Simulation summary

Task: estimate the HISS result for Ru2Ir in P-6m2.
Answer: computed band gap 0.00 eV

Task: estimate the SevenNet-l3i5 (machine-learned potential) result for Ti2Sn2Te3SSe4 in P1 ([010]–[001] shear strain: +2.4%).
Answer: energy relative to the unstrained cell 0.395 meV/atom and shear stress 0.145 GPa

Task: estimate the r²SCAN result for In4Co in I4/m (at the lattice parameters of Mg4Co).
Answer: lowest optical phonon at the zone centre (negative if imaginary) 57.52 cm⁻¹

Task: estimate the HSE06@PBE result for CdCN2 in R-3m.
Answer: computed smallest direct gap 3.595 eV

Task: estimate the HISS result for La2SbSe in C2/m.
Answer: computed band gap 0.00 eV

Q: What does r2SCAN+SOC give for CaBi in P63/mmc?
A: The volume is 34.7 Å³ per atom.

Task: estimate the GGA-PBEsol result for Hf2Nb2N3 in Imm2 (remark: without LO-TO splitting).
Answer: top optical phonon 610 cm⁻¹

Q: What does r²SCAN give for CsCuC2 in P4/mmm (remark: doubtful)?
A: The hole mass (harmonic mean over directions) is 0.946 m_e.

Task: estimate the HSE result for LiBa2NbO6 in Fm-3m (remark: doubtful: a missing or small moment may come from starting with too little spin, or none).
Answer: density of states within about 0.2 eV of the Fermi level 0.874 states/eV per atom

Q: What does GGA-PBEsol give for Cu3TaSe3Te in R3m?
A: The elastic Debye temperature is 225.8 K.

Q: What does rVV10 give for Zr2SSeTe2 in P3m1?
A: The elastic constant C33 is 39.96 GPa, the elastic constant C44 is 2.98 GPa and the Poisson's ratio (Hill average) is 0.405.

Q: What does WC give for Rb3TaO8 in I-42m?
A: The computed smallest direct gap is 3.273 eV.

Task: estimate the r²SCAN result for Al4N3P in I-42m.
Answer: density 3.019 g/cm³, mean distance to the nearest neighbour 1.966 Å, lattice constant a 4.690 Å, lattice constant c 9.046 Å and mean distance from the Al site to its 4 nearest neighbours 2.017 Å

Q: What does LDA give for NbNiSi in P63mc?
A: The energy of formation is -0.63 eV per atom.

Task: estimate the GGA-PBEsol result for palladium silicide in Immm (remark: without LO-TO splitting).
Answer: top optical phonon 308 cm⁻¹

Q: What does OFR2 give for ZrAuZn2 in P4/mmm?
A: The density of states within about 0.2 eV of the Fermi level is 0.769 states/eV per atom and the mean Fermi velocity is 4.573 10⁵ m/s.